[r2SCAN] HfNi6Ga [P4/mmm] (remark: metallic, and in good metals electrons carry most of the heat): κ_el at room temperature from the Wiedemann–Franz relation = 40 W/(m·K), Pugh's ductility index (B/G) = 2.26, longitudinal sound velocity v_L = 5.51 km/s, transverse speed of sound = 2.91 km/s, average sound velocity = 3.25 km/s, Debye temperature = 425 K, minimum lattice contribution to the thermal conductivity = 1.2 W/(m·K)
[r2SCAN] Cs2V2O6·H2O [Pbcm]: first-neighbor distance r(O–H) = 0.98 Å, first-neighbor distance r(V–O) = 1.63 Å, first-neighbor distance r(Cs–O) = 3.05 Å
[r2SCAN+rVV10] MgCr2S4 [P-3m1]: opposite-spin valence band edge below the VBM = 0.99 eV, energy of the other spin channel's band edge above the conduction band minimum = 0.45 eV
[r2SCAN shifted to the HSE06 gap + SOC] cubic PbZrO3 [Pm-3m]: direct absorption onset at α = 10 μm⁻¹ = 3.68 eV, direct absorption coefficient at 589 nm = 0.00 per μm, theoretical maximum power conversion efficiency of a 0.5 μm thick solar cell from direct absorption = 3.5 %
[r2SCAN] Ti2Ta4Nb [P-1] (remark: metallic, and in good metals electrons carry most of the heat): Pugh's ductility index (B/G) = 3.43, longitudinal sound velocity v_L = 4.38 km/s, transverse speed of sound = 2.01 km/s, average sound velocity = 2.26 km/s, Debye temperature = 258 K, minimum lattice contribution to the thermal conductivity = 0.69 W/(m·K)
[r2SCAN+rVV10] CaRhBi2 [P4/nmm]: ρλ product along the least favorable axis = 87.1 ×10⁻¹⁶ Ω m², spin polarization of the current = -3 %
[r2SCAN] LaNiAs [I41md]: 5d orbital population per La atom (occupied states) = 2.1, 4f orbital population per La atom (occupied states) = 0.2, centroid of the occupied La 4f PDOS (E_F = 0) = -1.80 eV, 3d orbital population per Ni atom (occupied states) = 8.9, centroid of the occupied Ni 3d PDOS (E_F = 0) = -1.73 eV, 4s orbital population per As atom (occupied states) = 1.5
[r2SCAN+rVV10] K4Ce3InS8 [R-3m]: ρλ product along the least favorable axis = 998 ×10⁻¹⁶ Ω m², spin polarization of the current = 1 %